When PbGe (space group F-43m) (cell parameters taken from SnGe) is calculated with GGA-PBE (remark: without LO-TO splitting), the highest Γ-point phonon frequency is 198 cm-1.

We ran PBE+D3(BJ) on Sn4Se3S5 (space group Cm) (+2.25% biaxial strain in the (001) plane) and found that its hole effective mass (harmonic mean over directions) is 0.533 mₑ, its ΔE vs. the undeformed cell is 9.104 meV atom⁻¹ and its average in-plane stress (σ_xx + σ_yy)/2 (tensile > 0) is 2.665 GPa.